DFT results

AlN, B_Al by DD-RSH-CAM → distance between B and its nearest neighbor N in the +1 charge state 1.53 Å, off-centre displacement of the B atom at charge +1 0.52 Å
InAl₇N₈ (space group Cm), B_N, ordered alloy, Wyckoff position 2a, coordinated by 4 Al at an average distance of 1.94 Å by r2SCAN meta-GGA → distance between B and its nearest neighbor N in the +6 charge state 1.46 Å, off-centre displacement of the B atom at charge +6 2.28 Å